DFT results

GaScAlInN4 (space group Cm, no. 8)
functional: DFT-LDA
atomic volume: 10.2 A^3/atom

Li3Co2NiO6 (space group C2/m, no. 12), (001) biaxial strain, ε = +0.8%
functional: PET-OMat-S (machine-learned potential)
atomic volume: 8.4 A^3/atom